Q: What does HSE06+D3(BJ) give for Nb4Se3S5 in Cm, No. 8?
A: The computed band gap is 0.00 eV.

Task: estimate the DFT-PBEsol result for PbMgSSe in R3m, No. 160.
Answer: mean electron mass 0.27 m_e

Task: estimate the DFT (LDA) result for GaAl5As5Sb in P3m1, No. 156.
Answer: computed band gap 0.28 eV

Task: estimate the DFT-HSE06 result for Ga3AlAs4 in R3m, No. 160 (on the lattice of Ga3AlP4).
Answer: computed band gap 1.84 eV
As measured, Ga0.75Al0.25As (alloy, F-43m) has a band gap of 1.81 eV (film, 300 K, direct, reflectivity).